First-principles data

formula & system & functional & Mo partial atomic charge (Hirshfeld) [e] & Hirshfeld charge on the butadiene ligand [e] & min. signed Hirshfeld charge on one CO ligand [e] & most positive Hirshfeld charge on a single CO ligand [e] & net Hirshfeld spin population at the Mo site & Hirshfeld spin population on the butadiene ligand \\
\hline
gaseous Mo(C4H6)(CO)3⁺ & doublet, cation of: (butadiene)tricarbonylmolybdenum & ωB97X-D3(BJ) & 0.46 & 0.29 & 0.07 & 0.09 & 0.70 & 0.05 \\